Calculated properties

1. LiO2Ti [I41/amd]: PBE density of states within about 0.2 eV of the Fermi energy 0.325 states/eV per atom
2. fluorite-type cobalt disilicide, external pressure of 15 GPa: PBE density of states within about 0.2 eV of the Fermi energy 0.321 states/eV per atom, mean Fermi speed 7.770 10⁵ m/s
3. rutile iridium dioxide, ε_biax = -1.5% in the (100) plane: LDA density of states within about 0.2 eV of the Fermi energy 0.469 states/eV per atom
4. AlTa3 [P63/mmc]: SCAN density of states within about 0.2 eV of the Fermi energy 1.242 states/eV per atom
5. bcc rubidium: r²SCAN density of states within about 0.2 eV of the Fermi energy 0.830 states/eV per atom, mean Fermi speed 8.112 10⁵ m/s, G_VRH 0.91 GPa, VRH-averaged elastic modulus E 2.44 GPa, elastic stiffness constant C11 3.04 GPa, elastic stiffness constant C12 2.49 GPa [experiment: shear modulus 0.91 GPa (bcc), Young's modulus 2.35 GPa (bcc, 300 K, annealed), C11 3 GPa (bcc, 298 K), C12 2.44 GPa (single crystal, 298 K)]
6. NbIr [P4/mmm]: r²SCAN density of states within about 0.2 eV of the Fermi energy 0.745 states/eV per atom, mean Fermi speed 6.646 10⁵ m/s
7. rhombohedral antimony, external pressure of 1 GPa: WC (remark: doubtful) density of states within about 0.2 eV of the Fermi energy 0.100 states/eV per atom
8. Ga2PSb [R-3m]: r²SCAN density of states within about 0.2 eV of the Fermi energy 0.412 states/eV per atom, mean Fermi speed 9.391 10⁵ m/s, isotropically averaged Drude plasma energy 7.616 eV, basal-plane Drude plasma energy ħω_p 7.803 eV, free-carrier plasma energy in the c direction 7.228 eV, direction-averaged ρλ 9.425 10⁻¹⁶ Ω m²
9. AuGeSc [P63mc]: WC (remark: doubtful) density of states within about 0.2 eV of the Fermi energy 0.181 states/eV per atom
10. N2Ti2WZr [Amm2]: PBEsol+SOC density of states within about 0.2 eV of the Fermi energy 0.548 states/eV per atom
11. BaIn4 [I4/mmm]: LDA density of states within about 0.2 eV of the Fermi energy 0.262 states/eV per atom
12. B2 YZn [Pm-3m], +2% biaxial strain in the (001) plane: PBE density of states within about 0.2 eV of the Fermi energy 1.115 states/eV per atom, mean Fermi speed 2.941 10⁵ m/s, strain energy per atom 5.109 meV atom⁻¹, mean in-plane stress σ∥ (positive = tensile) 1.787 GPa
13. MgCu2 [Fd-3m]: PBEsol density of states within about 0.2 eV of the Fermi energy 0.416 states/eV per atom, isotropically averaged Drude plasma energy 7.500 eV, direction-averaged ρλ 8.059 10⁻¹⁶ Ω m²
14. delta-Al3Ni2 [P-3m1]: PBEsol density of states within about 0.2 eV of the Fermi energy 0.263 states/eV per atom, isotropically averaged Drude plasma energy 5.388 eV, basal-plane Drude plasma energy ħω_p 5.768 eV, free-carrier plasma energy in the c direction 4.532 eV, direction-averaged ρλ 13.40 10⁻¹⁶ Ω m², in-plane ρ0 × λ (⊥ c) 11.73 10⁻¹⁶ Ω m²
15. Nb3Ru2Al [P4/mmm]: PBE density of states within about 0.2 eV of the Fermi energy 0.775 states/eV per atom
16. TiMoHfC [P63mc]: PBE density of states within about 0.2 eV of the Fermi energy 1.153 states/eV per atom
17. Ag3Sn [Pm-3m]: r²SCAN+D3(BJ) density of states within about 0.2 eV of the Fermi energy 0.280 states/eV per atom
18. alpha′-Ag3In [Pm-3m], -0.5% biaxial strain in the (001) plane: r²SCAN (remark: doubtful) density of states within about 0.2 eV of the Fermi energy 0.288 states/eV per atom
19. C2TaV [P-3m1], keeping the MoVC2 lattice: PBEsol+SOC density of states within about 0.2 eV of the Fermi energy 0.654 states/eV per atom, mean Fermi speed 3.468 10⁵ m/s
20. GeInTi2 [P63/mmc]: PBEsol density of states within about 0.2 eV of the Fermi energy 0.625 states/eV per atom, G_VRH 46.76 GPa, VRH-averaged elastic modulus E 120.6 GPa, elastic stiffness constant C11 131.4 GPa, elastic stiffness constant C12 65.60 GPa, elastic stiffness constant C13 79.67 GPa
21. L21 Au2InTi: PBEsol density of states within about 0.2 eV of the Fermi energy 0.592 states/eV per atom, mean Fermi speed 3.941 10⁵ m/s, G_VRH 24.53 GPa, VRH-averaged elastic modulus E 69.64 GPa, elastic stiffness constant C11 148.1 GPa, elastic stiffness constant C12 142.7 GPa
22. NiW [Pm-3m]: PBEsol density of states within about 0.2 eV of the Fermi energy 1.378 states/eV per atom, mean Fermi speed 3.158 10⁵ m/s, isotropically averaged Drude plasma energy 6.411 eV, direction-averaged ρλ 4.916 10⁻¹⁶ Ω m²
23. B11 CuTi: BLYP+SOC density of states within about 0.2 eV of the Fermi energy 0.608 states/eV per atom, mean Fermi speed 3.803 10⁵ m/s
24. beta-CoGa: PBEsol density of states within about 0.2 eV of the Fermi energy 0.595 states/eV per atom, mean Fermi speed 2.768 10⁵ m/s, G_VRH 74.85 GPa, VRH-averaged elastic modulus E 199.8 GPa, elastic stiffness constant C11 248.5 GPa, elastic stiffness constant C12 177.7 GPa